First-principles data

## orthorhombic WReB [Fddd]
DFT-r2SCAN results
formation energy: -0.26 eV per atom

## monoclinic Gd₂CuMnO₆ [P2₁/c]
DFT-r2SCAN results
magnetic moment: 0.00 μB per atom

## Ti2PS [P63/mmc]
DFT-PBE results
bulk modulus: 134 GPa

## Sc2Fe3Ge [P63/mmc]
DFT-r2SCAN results
formation energy: -0.39 eV per atom

## layered perovskite Rb₂MgF₄
DFT-PBEsol results
share of the other modes' expansion at 300 K that stiffening modes cancel, by PBEsol: 0.0 %

## orthorhombic EuB₂O₃F₂ [Pnc2]
r²SCAN+rVV10 results
remark: the magnetic order is undecided
magnetic moment: 0.88 μB per atom

## tetragonal YFe₂Ge₂ [I4/mmm]
DFT-PBEsol results
bulk modulus: 135 GPa

## trigonal KPdO₂(NO₃) [P3]
r²SCAN+rVV10 results
shear modulus: 15 GPa
Young's modulus: 40 GPa

## monoclinic Cr₂TaWO₈ [P2]
DFT-PBEsol results
magnetic moment: 0.00 μB per atom

## trigonal Ba₃PtI₄ [P3̄m1]
DFT-HSE06 results
calculated least direct gap: 3.06 eV

## rhombohedral Li₅Nd₄LuSe₂S₈ [R3̄m]
DFT-r2SCAN results
volume: 22.2 Å³ per atom

## tetragonal BaNdTi₂O₆ [P4/mmm]
DFT-PBE results
bulk modulus: 172 GPa